Computed values

Crystal, Case, Functional, Remark, C_Q(⁶⁷Zn) [MHz]
"a-InGaZnO4 (low density, 5.24 g/cc)", "Zn atom (bonded to 5 O; 3.54 Å from the defect) at an O vacancy holding two H (charge 0; as two H on metals; the missing O was bonded to 2 Ga and 2 Zn; nearest metals Ga at 1.8 Å, Zn at 2.1 Å, Ga at 2.7 Å, Zn at 2.7 Å and Zn at 3.6 Å)", LAK on r²SCAN geometries, such values missed their lab check; a learned potential made the glass; includes a lasting rearrangement of the glass, 20.5